Task: estimate the LAK + Boltzmann transport with a constant mean free path result for Pd2SrAs2 (I4/mmm) (relaxed using the r2SCAN functional) (remark: the same calculation in r2SCAN missed its lab check).
Answer: apparent carrier conc. n_Hall at 295 K (from magnitude of avg. R_H) 20.4 ×10²² cm⁻³ and μ_H/λ at 295 K (mean free path λ in nm) 0.206 cm²/Vs